We ran BLYP on Cu2ScAlO4 [R-3m] (1 + 1 superlattice) and found that its formation energy is -2.34 eV/atom.